DFT results

HSE06 hybrid DFT gives a neutral silicon interstitial in orthorhombic Sc2SiS (Cmcm) (periodic cell with 32 atoms) a near-Fermi-level density of states (DOS, window half-width ≈ 0.4 eV) of 0.365 states/eV per atom.
HSE03 gives tetragonal InAl2As2Sb(100) surface (I-4m2) (4.2 Å thick layer) a calculated Eg^dir of 1.919 eV.